{"formula": "In5AsSb4", "sg": "I-4", "case": "(100) surface plane, 20.3 Å thick", "xc": "DFT-r2SCAN", "ionization potential [eV]": 4.5}
{"formula": "MgCdSTe", "sg": "R3m", "case": "(11-20) surface, 4.3 Å film", "xc": "r2SCAN+D3(BJ)-ATM", "ionization potential [eV]": 6.2}
{"formula": "RaCoN3", "sg": "C2/m", "case": "(010) surface plane, 4.5 Å thick", "xc": "DFT-PBEsol", "ionization potential [eV]": 2.6}
{"formula": "BaSrZnP2", "sg": "Cmc2_1", "case": "(100) surface plane, 8.5 Å thick", "xc": "DFT (LDA)", "ionization potential [eV]": 3.0}
{"formula": "MnSbS2Cl", "sg": "Pnma", "case": "(010) surface plane, 7.5 Å thick", "xc": "DFT-r2SCAN", "remark": "not the ground state", "ionization potential [eV]": 5.6}
{"formula": "sodium antimony disulfide (NaSbS2)", "case": "film with its surfaces parallel to the (001) planes, slab thickness of about 11 Å", "xc": "HSEsol", "ionization potential [eV]": 5.0}
{"formula": "YAgSnTe3", "sg": "P2_1/m", "case": "(100) surface plane, 8.5 Å thick", "xc": "vdW-DF2", "ionization potential [eV]": 4.5}
{"formula": "InAlAsSb", "sg": "Pmn2_1", "case": "(110) surface plane, 15.0 Å thick", "xc": "optB86b-vdW", "ionization potential [eV]": 5.0}
{"formula": "Ga3AlP3As", "sg": "Pmm2", "case": "(010) surface, 9.7 Å film", "xc": "DFT-PBEsol", "ionization potential [eV]": 5.3}
{"formula": "CsInVCl6", "sg": "P312", "case": "(11-20) surface plane, 13.0 Å thick", "xc": "DFT-PBEsol", "remark": "not the ground state", "ionization potential [eV]": 4.3}
{"formula": "CsNaMgO2", "sg": "C2/c", "case": "(110) surface, 10.0 Å film", "xc": "DFT-r2SCAN", "ionization potential [eV]": 2.6}
{"formula": "K2NiF4", "sg": "I4/mmm", "case": "(001) surface, 19.4 Å film", "xc": "DFT-HSE06", "remark": "not the ground state", "ionization potential [eV]": 5.9}
{"formula": "MgHgTe2", "sg": "I-42d", "case": "(110) surface plane, 13.7 Å thick", "xc": "DFT-HSE06", "ionization potential [eV]": 5.8}
{"formula": "MgHg3Te4", "sg": "R3m", "case": "(11-20) surface plane, 11.5 Å thick", "xc": "PBEsol+D3(BJ)", "ionization potential [eV]": 5.0}
{"formula": "BaTlAs", "sg": "P3m1", "case": "(11-20) surface plane, 11.5 Å thick", "xc": "DFT (LDA)", "ionization potential [eV]": 3.7}
{"formula": "NbO2I", "case": "Br atom occupying an I lattice site in a sheet, 25% Br doping", "xc": "MGGAC", "remark": "doubtful", "ionization potential [eV]": 6.6}
{"formula": "Ga8Te3Se5", "case": "2D form", "xc": "LDA+SOC", "remark": "doubtful", "ionization potential [eV]": 5.6}
{"formula": "CdZn3S4", "sg": "R3m", "case": "(11-20) surface plane, 3.9 Å thick", "xc": "HISS", "ionization potential [eV]": 7.2}
{"formula": "lanthanum vanadate (LaVO4)", "sg": "I4_1/a", "case": "(001) surface plane, 8.9 Å thick", "xc": "DFT-r2SCAN", "ionization potential [eV]": 7.1}
{"formula": "Ga4AlAs4Sb", "sg": "R3m", "case": "(11-20) surface plane, 6.1 Å thick", "xc": "optPBE-vdW", "ionization potential [eV]": 5.2}
{"formula": "MgSn5Te6", "sg": "C2/m", "case": "(010) surface, 19.8 Å film", "xc": "vdW-DF3-opt1", "ionization potential [eV]": 4.7}
{"formula": "ZnTe", "sg": "P42/mnm", "case": "(100) surface, 14.8 Å film", "xc": "DFT-r2SCAN", "ionization potential [eV]": 5.5, "experimental value": "ZnTe (phase not stated): ionisation energy 5.76 eV (photothreshold)"}
{"formula": "Rb2TiBr4I2", "sg": "C2/m", "case": "(001) surface plane, 12.4 Å thick", "xc": "DFT-r2SCAN", "ionization potential [eV]": 6.1}
{"formula": "Pb5SSe2Te2", "sg": "C2/m", "case": "(010) surface plane, 4.4 Å thick", "xc": "HSEsol", "ionization potential [eV]": 5.1}